Computed values

Ti3ZnAl3Si2 in P-62m
functional: PET-OMat-S (machine-learned potential)
bulk modulus: 119 GPa

Hf2GaBi3 in P-4m2, at 3 GPa
functional: r2SCAN meta-GGA
remark: without LO-TO splitting
highest zone-center phonon: 178 cm-1